Simulation summary

## splitting of MoN(CO)* into co-products MoN* and CO* on the (110) face of molybdenum
optB88-vdW//rev-vdW-DF2 results
remark: the same calculation in rev-vdW-DF2 missed its lab check; the saddle is mainly another motion than the bond's breaking; the top lies below the separated reactants or products
forward activation barrier from the adsorbed reactant: 0.54 eV

## reaction Ru(cyclo[C(CH2CH2)CHCHCHCH])(EtCp)* → Ru(EtCp)* + cyclo[C(CH2CH2)CHCHCHCH]* on Ru(10-11)
RPBE//rev-vdW-DF2 results
forward activation barrier from the adsorbed reactant: 0.19 eV